Computed values

- hexagonal diplatinum silicide, under +1.5% shear between [11̄00] and [112̄0]: DFT-r2SCAN mean distance to the nearest neighbour 2.408 Å, shortest distance from Pt to its first shell of neighbours 2.360 Å, longest distance from Pt to its first shell of neighbours 2.865 Å
- SrCaNi2Al6 (Amm2), on the lattice of SrCaPt2Al6: DFT-r2SCAN mean distance to the nearest neighbour 2.612 Å, mean distance from the Ni site to its 5 nearest neighbours 2.464 Å
- tetragonal RuFe₂ZnC (P4/mmm), +3.6% [001] uniaxial strain, lateral dimensions fixed: DFT-PBEsol mean distance to the nearest neighbour 2.073 Å, shortest distance from C to its first shell of neighbours 1.882 Å, longest distance from C to its first shell of neighbours 2.055 Å
- tetragonal NaBaAgGeS₄ (I4̄), fixed NaBaAgSnS₄ cell: DFT-PBEsol mean distance to the nearest neighbour 2.484 Å, mean distance from the Ge site to its 4 nearest neighbours 2.241 Å
- tetragonal SrAg₂S₂ (I4₁/amd), +1.5% [100] uniaxial strain, lateral dimensions fixed: DFT-HSE06 mean distance to the nearest neighbour 2.505 Å, shortest distance from S to its first shell of neighbours 2.383 Å, longest distance from S to its first shell of neighbours 2.388 Å
- orthorhombic ordered TaGa₀.₇₅Al₀.₂₅ (Pmm2), +1.5% [001] uniaxial strain, lateral dimensions fixed: DFT-r2SCAN mean distance to the nearest neighbour 2.540 Å, shortest distance from Ga to its first shell of neighbours 2.431 Å, longest distance from Ga to its first shell of neighbours 2.971 Å
- Ne (Im-3m), +3% biaxial strain in the (001) plane: HSE06+D3 (remark: doubtful: two programs disagree under rVV10) mean distance to the nearest neighbour 2.872 Å, shortest distance from Ne to its first shell of neighbours 2.872 Å, longest distance from Ne to its first shell of neighbours 2.872 Å, strain normal to the (001) plane -5.674 %
- tetragonal ordered PbSe₀.₅S₀.₅ (P4/mmm), under +4.5% shear between [001] and [110]: DFT-HSE06 mean distance to the nearest neighbour 3.037 Å, shortest distance from Pb to its first shell of neighbours 3.037 Å, longest distance from Pb to its first shell of neighbours 3.039 Å